Simulation summary

band alignment in G0W0 (on r²SCAN's bands) gives the (010) surface of yttrium oxynitrate (YO(NO₃)) (space group Pcca) an ionization energy (G0W0) of 9.56 eV and an EA (G0W0, most stable surface) of 3.78 eV.
band alignment in G0W0 (on r²SCAN's bands) predicts that the (110) surface of Be₂PoTe (space group I4̄2d) has an ionization energy (G0W0) of 6.03 eV and an EA (G0W0, most stable surface) of 3.18 eV.